Within r2SCAN, orthorhombic BaH(OH) in Pnma is found to have an E_form of -1.47 eV atom⁻¹. orthorhombic Rb3Tl3Bi2 in Cmcm was studied in r2SCAN, where its E_form equals -0.34 eV atom⁻¹. Within r2SCAN+rVV10, Ba4GeP4 in P-43n is found to have an E_form of -1.15 eV atom⁻¹. BaHg2Sn2 in C2/m was studied in r2SCAN, where its E_form equals -0.47 eV atom⁻¹. orthorhombic ThHf2N4 in Cmcm was studied in HSE06, where its E_form equals -1.76 eV atom⁻¹. Within PBEsol, tetragonal Pd4Cu in I4/mmm is found to have an E_form of -0.04 eV atom⁻¹. rhombohedral ErBiO3 in R3c was studied in r2SCANh, where its E_form equals -2.58 eV atom⁻¹. Within r2SCAN, trigonal Hf2Ti3N4 in P-3m1 is found to have an E_form of -1.73 eV atom⁻¹.